Simulation summary

a-Ga-Zn-O (cation ratio Ga:Zn = 1:1), O atom (bonded to 2 Ga and 1 Zn; 3.52 Å from the defect) at an O vacancy (charge +2; the missing O was bonded to 4 Zn; nearest metals Zn at 2.3 Å, Zn at 2.5 Å, Zn at 2.7 Å, Zn at 2.7 Å and Ga at 3.3 Å) | HSE06 on r²SCAN geometries (remark: such values missed their lab check; a learned potential made the glass) | ¹⁷O C_Q 5.50 MHz
InGaZnO$_4$ in the amorphous phase, O atom (bonded to 1 In and 2 Ga; 2.89 Å from the defect) at an O vacancy holding one H (charge -1; as H on metal; the missing O was bonded to 1 In, 2 Ga and 1 Zn; nearest metals Zn at 1.9 Å, Ga at 1.9 Å, In at 2.5 Å, Ga at 2.9 Å and Ga at 3.1 Å) | HSE06 on r²SCAN geometries (remark: such values missed their lab check; a learned potential made the glass; it may ionize in a larger cell; metals trap two of the electrons, and in HSE06 such forms are almost never as stable as charge +1; includes a lasting rearrangement of the glass) | ¹⁷O C_Q 5.02 MHz
amorphous In-Ga-Zn oxide (In:Ga:Zn = 1:3:6), O atom (bonded to 1 Ga and 2 Zn; 3.39 Å from the defect) at interstitial H (charge -1; as a hydroxyl; nearest metals Zn at 2.4 Å, Ga at 2.4 Å, Ga at 2.6 Å, Ga at 2.8 Å and Zn at 3.1 Å) | HSE06 on r²SCAN geometries (remark: such values missed their lab check; a learned potential made the glass; metals trap two of the electrons, and in HSE06 such forms are almost never as stable as charge +1) | ¹⁷O C_Q 4.02 MHz
a-Ga-Zn-O (cation ratio Ga:Zn = 1:2), O atom (bonded to 4 Zn; 3.78 Å from the defect) at interstitial H (charge +1; as a hydroxyl; nearest metals Zn at 2.2 Å, Ga at 2.5 Å, Zn at 2.5 Å, Zn at 2.9 Å and Ga at 3.0 Å) | LAK on r²SCAN geometries (remark: such values missed their lab check; a learned potential made the glass) | ¹⁷O C_Q 2.37 MHz